Q: What does DFT (PBEsol) give for Nb3Mo2CrC2N4 (Cm)?
A: The volume is 10.1 Å³/atom.

Task: estimate the rev-vdW-DF2 result for rhombohedral GeBi2Se4 (#160).
Answer: volume 27.2 Å³/atom

Task: estimate the SevenNet-0 (machine-learned potential) result for monoclinic Ba3In2As4 (#12).
Answer: volume 32.3 Å³/atom

Task: estimate the DFT (r2SCAN) result for monoclinic CdAlBiTe (#8).
Answer: volume 33.6 Å³/atom